formula	symmetry	system	functional	remark	result
HfO2	Pca21	N on O's site next to Zr on Hf's site, charge 0, spin 1/2, on the O site with 3 Hf at a mean 2.10 Å, about C1 symmetry, nucleus: O with 1 Zr at 2.04 Å and 2 Hf at 2.13 to 2.16 Å, 2.68 Å from the atom with the most spin	r2SCAN on HSE06 geometries	the electron may be partly the host's own; in a test radical the isotropic part was over 25% off the all-electron value	isotropic ¹⁷O hyperfine coupling a -15.6 MHz; axial ¹⁷O hyperfine coupling b (A∥ = a + 2b) -7.86 MHz
sapphire (alumina)	-	C–Ga defect pair (C$_{O}$–Ga$_{Al}$), charge -1, spin 1/2, about C1 symmetry, nucleus: O with 4 Al at 1.86 to 1.94 Å, 2.87 Å from the atom with the most spin	PBEsol on HSE06 geometries	-	isotropic ¹⁷O hyperfine coupling a -8.07 MHz; axial ¹⁷O hyperfine coupling b (A∥ = a + 2b) -2.74 MHz; quadrupole coupling eQVzz/h of ¹⁷O 2.10 MHz; net spin on the atom (in its Voronoi cell) 0.017 electrons